Calculated properties

Compound  Symmetry  Theory  Result
Ta$_3$Bi$_2$S$_6$  P6$_3$/mcm, No. 193  r2SCAN meta-GGA  mean on site force constant (Bi) 57 N/m; mean on site force constant (Ta) 300 N/m; mean on site force constant (S) 192 N/m
breyite (CaSiO3)  P-1  r2SCAN meta-GGA  mean on site force constant (Ca) 122 N/m; mean on site force constant (Si) 755 N/m; mean on site force constant (O) 311 N/m
YLaBa$_3$S$_6$  R-3c, No. 167  r2SCAN+rVV10  mean on site force constant (Ba) 66 N/m; mean on site force constant (La) 135 N/m; mean on site force constant (Y) 166 N/m; mean on site force constant (S) 85 N/m
V$_2$Mn$_2$MgO$_8$  Amm2, No. 38  r2SCAN+U  mean on site force constant (Mg) 168 N/m; mean on site force constant (Mn) 128 N/m; mean on site force constant (V) 778 N/m; mean on site force constant (O) 232 N/m
RuP  Pnma, No. 62  r2SCAN meta-GGA  mean on site force constant (Ru) 222 N/m; mean on site force constant (P) 209 N/m
Hf$_3$Ba$_2$O$_8$  C2/m, No. 12  r2SCAN meta-GGA  mean on site force constant (Ba) 113 N/m; mean on site force constant (Hf) 373 N/m; mean on site force constant (O) 186 N/m
hexagonal InYO$_3$  P6$_3$cm, No. 185  r2SCAN meta-GGA  mean on site force constant (Y) 211 N/m; mean on site force constant (In) 300 N/m; mean on site force constant (O) 178 N/m
TlBSe3  Cc  r2SCAN meta-GGA  mean on site force constant (Tl) 17 N/m; mean on site force constant (B) 213 N/m; mean on site force constant (Se) 145 N/m
MgZnS2  I-42d  r2SCAN meta-GGA  mean on site force constant (Mg) 116 N/m; mean on site force constant (Zn) 107 N/m; mean on site force constant (S) 141 N/m
SnTiO$_4$  I4$_1$md, No. 109  r2SCAN meta-GGA  mean on site force constant (Ti) 275 N/m; mean on site force constant (Sn) 415 N/m; mean on site force constant (O) 219 N/m
Na3Y3(BO3)4  P63mc  r2SCAN meta-GGA  mean on site force constant (Na) 50 N/m; mean on site force constant (Y) 258 N/m; mean on site force constant (B) 626 N/m; mean on site force constant (O) 313 N/m
ScAgSrS$_3$  P2$_1$/m, No. 11  r2SCAN meta-GGA  mean on site force constant (Ag) 84 N/m; mean on site force constant (Sr) 65 N/m; mean on site force constant (Sc) 114 N/m; mean on site force constant (S) 100 N/m